| Crystal | Space group | System | Functional | Remark | Result |
|---|---|---|---|---|---|
| AlAg<sub>5</sub> | Pmmn | neutral Ag vacancy (VAg) (site 1 of 3), 24-atom cell, Al-rich | PET-OMAD-S (machine-learned potential) | - | defect formation enthalpy ΔH<sub>f</sub> 0.85 eV |
| ordered W<sub>0.25</sub>Mo<sub>0.75</sub>Se<sub>1.5</sub>Te<sub>0.5</sub> | Cm | Se-site As (AsSe) (site 1 of 3), 1 in 12 | HSE06 | doubtful: it includes the strain energy of another functional's geometry | substitution energy 1.55 eV |